SiHN(C(CH<sub>3</sub>)(NCH<sub>3</sub>))(CH<sub>3</sub>) adsorbate on Co–Si-terminated CoSi<sub>2</sub>(110); rev-vdW-DF2; r(N–Si) within the adsorbate 1.71 Å; r(Si–H) within the adsorbate 1.50 Å
InGaZnO<sub>4</sub> (amorphous), O atom (of a hydroxyl; neighbours In at 2.10 Å (which has 6 O), In at 2.14 Å (5 O); H at 0.995 Å; 1.0 Å from the defect) at interstitial H (charge +1; as a hydroxyl; nearest metals Zn at 2.6 Å, In at 2.6 Å, Ga at 2.6 Å, In at 2.7 Å and Zn at 2.8 Å), spectral broadening 1 eV, measured ZnO peak used as the energy calibration standard; LAK with a full core hole on r2SCAN geometries (remark: such values missed their lab check; a learned potential made the glass; includes a lasting rearrangement of the glass); photon energy at which the O K-edge absorption cross section first reaches 0.25 Mb 532.80 eV; O K-edge XAS centroid (528–548 eV) 539.58 eV; 1st peak energy in O K-XANES (of 3 peaks) 536.2 eV; O K-edge XAS peak position (peak 2 of 3) 539.3 eV; O K-edge absorption peak energy (3rd of 3 peaks) 547.1 eV
SiO<sub>2</sub>(101) (α-cristobalite, OSiMe3: 2.4 nm⁻², OH: 2.4 nm⁻²), N atom (in a molecule with no bond to the surface; bonded to C and W; one of 2 alike) of intact adsorbed W(NtBu)2(NMe2)2, at a coverage of 0.61/nm²; r2SCAN on r2SCAN+rVV10 geometries (remark: one of several forms of this termination); ground-state QTAIM charge of N -1.25 e; QTAIM charge of N in the presence of the core hole, including the hole's charge -1.13 e; increase in the adsorbate's Bader electron population with the core hole (an overestimate of the charge transfer) 0.05; max–min spread in initial-state N 1s chemical shifts among like atoms 0.19 eV
Ga<sub>2</sub>O<sub>3</sub> (amorphous), Ga atom (neighbours O at 1.79, 1.83, 1.86 and 2.02 Å; nearest metal Ga at 2.82 Å; 2.17 Å from the defect) at an O vacancy (charge +1; the missing O was bonded to 3 Ga; nearest metals Ga at 1.9 Å, Ga at 2.2 Å, Ga at 3.1 Å, Ga at 3.1 Å and Ga at 3.2 Å); HSE06 on r2SCAN geometries (remark: a learned potential made the glass; this form is never the stable one in HSE06); s-projected atomic spin population (PAW sphere) 0.004 electrons; p-electron spin moment of the atom within its PAW sphere 0.007 electrons; d-orbital spin population in the atom's PAW sphere 0.002 electrons
fluorinated m-HfO<sub>2</sub>(-111) at a coverage of 18.3 F atoms nm⁻², surface O atom (bonded to 3 Hf; 3.1 Å below the adsorbate-free surface's top heavy atom) beside intact adsorbed Si(OEt)4, at a coverage of 0.76/nm²; PBEsol ΔSCF on r2SCAN+rVV10 geometries (remark: its lab check passed, but had no case like this; the surface is metastable, as it has a lower form; a bond of the surface opens); E<sub>B</sub>(O 1s) (adsorbate-free surface E<sub>vac</sub> = 0, calibrated to one experimental line) 537.77 eV; ΔE<sub>B</sub>(O 1s) relative to the substrate line -0.06 eV
Pd2Si in P-62m, C trapped at a vacancy of Pd, the lowest of the inequivalent Pd sites, C next to 2 Si and 2 Pd, including the vacancy's formation, C taken from CH4 with release of H2, removed Pd referred to the pure element; PBEsol on rescaled r2SCAN geometries (remark: not checked against measurements); dissolution energy neglecting zero-point vibrations 5.45 eV; zero-point-corrected dissolution energy (zero-point term from r²SCAN) 4.88 eV
orthorhombic titanium disilicide (TiSi<sub>2</sub>) in Fddd, free-standing 1.24 nm thick (111) film, cell setting a shortest and c longest, 20 layers thick, Si termination top and bottom with the cut 0.28 Å above the next Si layer, ordered adsorbed F at 4.4 nm⁻² on the top side only, 300 K, current flowing along [10-1]; DFT-r2SCAN (remark: not checked against measurements); ballistic conductance per unit width 5.91 G₀/nm; G<sub>ballistic</sub>/A 0.369 ×10¹⁵ S/m²; ballistic G/A as a fraction of the bulk value 0.634; bulk-normalized conductivity (CRTA, same τ as bulk) 0.314
V_O carrying 2 extra H atoms near the amorphous Al<sub>2</sub>O<sub>3</sub>/single-layer WSe<sub>2</sub> interface, d<sub>int</sub> = 1.7 Å (in a-Al<sub>2</sub>O<sub>3</sub>, from interface #1); HSE06+D3(BJ) (remark: one site in one model); net magnetic moment (spin only) in charge state 0 0.00 μB
zincblende boron monoarsenide, H<sub>i</sub> center, charge 0, C3v symmetry, local vibrational mode: the 4th highest of 4, a bend or wag of H across its bond to B, 2-fold degenerate, in a phonon gap; DFT-r2SCAN (remark: its lab check passed, but had no case like this); harm. freq. 586 cm^-1; harmonic wavenumber with deuterium substituted for the hydrogen atom of the defect 449 cm^-1
hydroxylated monoclinic ZrO<sub>2</sub>(-111) surface (4.5 bridging OH/nm²), N atom (in C7H10NZr; bonded to 2 C and Zr, and to Zr of the surface) of the adsorbed product of the step O-Zr(C5H5)(NMe2)2* → O-Zr(C5H5)(NMeCH2)* + HNMe2 (earlier: ZrCp(NMe2)3 binds at O-H and loses NMe2 as HNMe2), at a coverage of 0.75/nm²; PBEsol ΔSCF on r2SCAN+rVV10 geometries (remark: its lab check passed, but had no case like this; the product may have lower forms); E<sub>B</sub>(N 1s) (adsorbate-free surface E<sub>vac</sub> = 0, calibrated to one experimental line) 402.46 eV
hexagonal lanthanum sesquioxide in P-3m1, Ti<sub>La</sub> center, N↑ − N↓ equivalent to 1 μB at q = 0 and 0 μB at q = -1, higher-lying local minimum at q = 0; DFT-r2SCAN (remark: the spin is unsure; one vibration describes it poorly; the host also self-traps holes; such values missed their lab check); FWHM at 0 K of the luminescence from hole capture by a centre of charge -1 0.37 eV
AlAs (F-43m) with Te on 6.25% of the As sites (1.4×10²¹ cm⁻³), periodic array of neutral dopants, at the undoped r2SCAN lattice, no spin-orbit coupling; HSE06 on r2SCAN geometries (remark: not checked against measurements); E<sub>F</sub> − E<sub>C</sub> (undoped host with the same number of electrons in jellium) 0.514 eV
orthorhombic rhodium monosilicide (RhSi) in Pnma, free-standing 0.61 nm diameter [100] nanowire, modeled as a periodic Rh<sub>6</sub>Si<sub>6</sub> cell of 12 atoms; PBEsol on rescaled r2SCAN geometries (remark: this method missed its lab check on elements' work functions); workfunction ϕ 4.69 eV
one vanadium atom on free-standing monolayer 1H-MoTe<sub>2</sub> with oxygen in place of one tellurium of the upper face; HSE06+rVV10 on r2SCAN+rVV10 geometries (remark: not checked against measurements; a trap on the path costs more to leave; from below, a trap on the path costs more to leave); ΔE‡ for downward passage through the sheet, relative to the landing site on the upper face 1.82 eV; energy barrier for penetration through the sheet from below, measured from the landing site 0.81 eV
(111) surface of TiN with a full NH overlayer where the next nitrogen layer would lie, O atom (in HO2; bonded to H and O, and to Ti of the surface; donating an H bond to N) of reacted O3 (split into HO2 (with H from the slab, on Ti) and O (on Ti)), at a coverage of 1.08/nm²; RPBE ΔSCF on r2SCAN+rVV10 geometries (remark: not checked against measurements; an idealized termination; other products may be lower); O 1s XPS BE shift (ref. O bonded to O in O<sub>3</sub> gas, adsorbate-free surface WF added) -6.64 eV
HBr/MgO(100) (11.4 molecules nm⁻² adsorbed on the clean surface), 1.41 nm² surface cell; r2SCAN+rVV10 (remark: a rebuilt layer, which a real surface needn't reach); mean q<sub>Bader</sub> of added Br (bound to 2 Mg, at least one of them > 0.6 Å above the Br) -0.83 e; mean Br–Mg bond distance for added Br coordinated to 2 Mg and lying more than 0.6 Å below at least one of them 2.648 Å
otherwise H-covered Si(110), band of the symmetric Ge-H stretch of GeH3 bonded to Ge (one mode per cell) at the reacting site after the step GeH4(g) → GeH3* + H* (at two bonded surface atoms (bare Ge and bare Ge)), 1.3 nm² cell; DFT-PBEsol (remark: the product may have lower forms); d<sub>avg</sub> of the bonds involved in the stretching mode 1.539 Å
reactant complex of the gas-phase silylation ScCp2Cl + Si2H6 → Sc(SiH3)Cp2 + SiH3Cl, spin-zero state; PBE0-D3(BJ)//ωB97X-D3(BJ) (remark: not checked against measurements); H(298 K) − ΣH(free reactants, 298 K) -31.3 kJ/mol
rhombohedral lead zirconate titanate 50/50 (Pb<sub>2</sub>ZrTiO<sub>6</sub>) in R3m, Ni<sub>Zr</sub> center, chemical potentials referenced to the elemental phases; rev-vdW-DF2 with HSE06 band edges (remark: not checked against measurements); defect formation energy E^f for a mid-gap Fermi level 7.44 eV; most stable charge state with the Fermi level at midgap -2 e
AlN(10-10) surface with each top-layer Al capped by one NH<sub>2</sub> and each top-layer N by one H, band of the Al-N stretch of NH bonded to Al and Hf (mixed with the Hf-N stretch of NH bonded to Al and Hf; wag of NH2 bonded to Al and Hf; one mode per cell) at the reacting site after the step N-H* + HfCl4 → N-HfCl3* + HCl, cell area 0.9 nm²; rev-vdW-DF2 (remark: not checked against measurements; the product may have lower forms); I<sub>IR</sub> per cell (E ⊥ surface) 48 km/mol
cubic gallium monoarsenide (GaAs) in F-43m, interstitial Cu at the As core of the perfect 60° dislocation, Burgers vector 1/2⟨110⟩, line along ⟨110⟩, glide plane (111), core structure: glide set, with a 5/7 ring and a single period, one defect per 16.0 Å of line; DFT-r2SCAN; distance between Cu and its closest neighboring atom at the core, charge +1 2.27 Å; net atomic charge of Cu at the dislocation core from Löwdin population analysis, charge state +1 0.74 e; distance of the lowest-energy site from the dislocation core centre, charge state +1 0.5 Å; excess Voronoi volume of its most stable site in the clean dislocation core, for charge state +1 1.1 %
single Fe adatom at an A step (with a square microfacet) of Cu(111); transition-state theory on RPBE with r2SCAN+rVV10's prefactor (remark: the same calculation in r2SCAN+rVV10 missed its lab check on barriers); hop frequency per pathway along the bottom of the step at 25 °C 7.6e+07 s⁻¹; hop frequency per pathway along the bottom of the step at 100 °C 6.4e+08 s⁻¹; hop frequency per pathway along the bottom of the step at 250 °C 7.2e+09 s⁻¹; hop frequency per pathway along the bottom of the step at 400 °C 2.7e+10 s⁻¹
the reaction N2H4* → 2 NH2* on Ru(0001) precovered with 1.3 hfac per nm², 1.59 nm² cell, hfac: hexafluoroacetylacetonate; RPBE//rev-vdW-DF2; forward activation barrier from the adsorbed reactant 0.58 eV; reverse activation barrier from the separately adsorbed products 1.50 eV
Bi3SbTe6 in R-3m, interstitial F, an ordered alloy; DD-RSH-CAM; shortest F–Bi bond length, q = +1 2.21 Å; shortest F–Bi bond length, q = -1 2.50 Å
otherwise clean GaN(10-10) surface, reaction OH* + H* → O* + H2(g) (elimination from an adsorbed fragment; the group's H leaves with the other site's H, and its O atom bonds to that site) at two bonded surface atoms (Ga-OH and N-H), 1.32 nm² surface cell; HSE06-D3(BJ)//r2SCAN+rVV10 (remark: not checked against measurements); activation energy E<sub>a</sub> 4.90 eV; activation energy of the reverse reaction starting from an intermediate 0.77 eV
cubic yttrium sesquioxide, V<sub>O</sub>–Si<sub>Y</sub>, charge 0, spin 1/2, on the Y site with 6 O at a mean 2.28 Å, about C1 symmetry, nucleus: Si with 2 O at 1.68 to 1.69 Å, part of the defect and with the most spin; PBEsol on HSE06 geometries (remark: this charge is never the stable one); Voronoi spin population of the atom 0.369 electrons
elementary step CH<sub>2</sub>C(O)CCHC* + * → CHC(O)CCHC* + H* on Ir(100); RPBE//rev-vdW-DF2; forward activation barrier from the adsorbed reactant 0.24 eV
amorphous SnO2, one Kr atom; PBE0-D3(BJ) on r2SCAN+rVV10 geometries (remark: not checked against measurements; a learned potential made the glass); insertion energy at the most favorable site (from the gas phase, negative when bound, median across 5 cells) 2.09 eV
antiferrodistortive strontium titanium trioxide, Hg<sub>Ti</sub> center, N↑ − N↓ equivalent to 0 μB at q = 0 and 1 μB at q = -1, higher-lying local minimum at q = 0; DFT-HSE06 (remark: one charge is never the lowest (negative U); depends on the cell's size; may include a distortion of the host itself); generalised configuration coordinate offset ΔQ between the 0 and -1 charge states 2.33 amu^½ Å; maximum ionic displacement between the 0 and -1 charge states 0.17 Å
hexagonal molybdenum monophosphide (MoP) in P-6m2, free-standing 1.13 nm thick (11-20) film, 7 layers of atoms, upper face decorated with ordered oxygen adatoms (5.6 nm⁻²), J ∥ [1-100], T = 300 K; PBEsol on rescaled r2SCAN geometries (remark: not checked against measurements; functionals differ widely on its moments); ballistic conductance per unit width for a Fermi level shift of -0.2 eV 4.57 G₀/nm; ballistic conductance per unit width for a Fermi level shift of -0.1 eV 4.11 G₀/nm; ballistic conductance per unit width for a Fermi level shift of +0.1 eV 3.84 G₀/nm; ballistic conductance per unit width for a Fermi level shift of +0.2 eV 3.63 G₀/nm
magnesium aluminium oxide spinel in Fd-3m, Ti<sub>i</sub> center; DFT-HSE06 (remark: a lower state may be missing; a further charge may be stable; this method missed its lab check); most positive thermodynamically stable charge state 4 e; lowest stable defect charge state 0.00 e
In-site-doped InAs (F-43m) with 5.6×10²⁰ Y atoms per cm³ (3.12% of that sublattice), periodically arranged neutral impurities, cell dimensions from r2SCAN+rVV10 for the undoped crystal, no spin-orbit interaction; TASK on r2SCAN geometries (remark: not checked against measurements); rms electron–defect scattering matrix element of the dopant multiplied by supercell volume Ω, for q = 0.90 Å⁻¹ at 1.27 eV from the conduction band edge 120 eV Å³